Computed values

| formula | space group | theory | ε′(633 nm) | absorptive part ε2 of the complex permittivity for 633 nm light |
|---|---|---|---|---|
| As2 Pt1 Ti2 | P6_3/mmc | r2SCAN | 2.3 | 19 |
| Zr2Ni6Ga | P-3m1 | r2SCAN | -4.2 | 26 |
| Hf6 In1 Zr1 | Amm2 | r2SCAN | -1.9 | 24 |
| Ag1 At1 Ca2 O6 | R3 | r2SCAN | 1.9 | 2.1 |